We ran PBEsol on In4Al2P3Sb3 (P3m1) and found that its K_0 is 56 GPa.

When BaRh2Cu (R-3m) is calculated with PBEsol, the formation energy from the elements is -0.04 eV per atom.

We ran r2SCAN on eta-AuSn4 (Ccce) (uniaxial strain ε = -1.5% along [100]) and found that its softest optical mode frequency at q = 0 (negative if unstable) is 34.13 1/cm.

When Mg2In2S2Se3 (P-3m1) is calculated with r2SCAN+D3(BJ), the hole effective mass (harmonic mean over directions) is 0.609 m0.

We ran PBEsol on Mo2Ru2CoIrSi6 (Fmm2) (shear strain of +2.4% between the [010] and [001] directions) (remark: without LO-TO splitting) and found that its highest optical phonon frequency at Γ is 379 1/cm.

When Y5B (R-3m) is calculated with r2SCAN, the softest optical mode frequency at q = 0 (negative if unstable) is 29.82 1/cm.

When L12 TiIr3 (Pm-3m) (pressurized to 2 GPa) is calculated with TM, the density of states within about 0.2 eV of the Fermi energy is 0.671 states/eV per atom and the ⟨v_F⟩ is 4.748 10⁵ m/s.

When ordered Ti2Se0.5S0.5 (P-6m2) (using the Hf4SeS cell parameters) is calculated with SOGGA, the computed energy band gap is 0.00 eV.

When sodium auride (Cmcm) is calculated with WC, the computed energy band gap is 0.00 eV.

We ran r2SCAN on YPt3Ge (P4mm) and found that its computed energy band gap is 0.00 eV.

When Zn2Cd4SeTe5 (P3m1) is calculated with Stillinger-Weber (force field), the volume is 31.0 Å³/atom.

We ran HSE06+BSE on ScAlN2 (P3m1) (-1% biaxial strain in the (11-20) plane) and found that its binding energy E_bind of the lowest momentum-direct exciton is 0.333 eV, its photon energy of the first optically allowed exciton resonance is 4.171 eV and its real part of the complex refractive index at 589 nm with excitonic effects is 2.524.

We ran r2SCAN+D4 on K2InI5 (C2) and found that its volume is 48.7 Å³/atom.

We ran r2SCAN on ordered CsYMg0.5Cd0.5Se3 (Amm2) (remark: without LO-TO splitting) and found that its highest optical phonon frequency at Γ is 338 1/cm.

When Be2HgZnSe4 (Cm) (+5.4% shear strain between [100] and [010]) is calculated with r2SCAN, the strain energy per atom is 5.039 meV/atom and the stress in shear is 1.396 GPa.

We ran HSE06 on Cs2MnCl5Br (I4mm) and found that its largest local magnetic moment (spin contribution) is 3.297 μB.